DFT results

compound, space group, system, theory, remark, result
alpha-quartz silica, No. 154, "gold substituting for silicon (AuSi), charge -2, spin 1/2, about C1 symmetry, nucleus: O with 1 Si at 1.56 Å and 1 Au at 2.22 Å, 2.22 Å from the atom with the most spin", DD-PBE0 on HSE06 geometries, -, a_iso(¹⁷O) -90.2 MHz; A_dip(¹⁷O) (A∥ = A_iso + 2A_dip) -23.0 MHz; spin-up minus spin-down electron count in the atom's Voronoi cell 0.134 electrons
HfO2, Pca21, "Al on Hf's site, charge 0, spin 1/2, about C1 symmetry, nucleus: O with 1 Al at 1.98 Å and 2 Hf at 2.04 to 2.15 Å, 2.45 Å from the atom with the most spin", HSE06, "a lower, rearranged state exists; the electron may be partly the host's own", a_iso(¹⁷O) -20.3 MHz; A_dip(¹⁷O) (A∥ = A_iso + 2A_dip) -17.9 MHz; ¹⁷O quadrupolar coupling constant C_Q -1.46 MHz; EFG asymmetry parameter η 0.50; spin-up minus spin-down electron count in the atom's Voronoi cell 0.103 electrons; integrated s spin density inside the atomic PAW sphere 0.003 electrons